Computed values

r2SCAN run on orthorhombic perovskite PbZrO3 (Pbam, no. 55), Na interstitial (Na_i) finished: sodium Bader net charge at a total defect charge of +1 = 0.82 e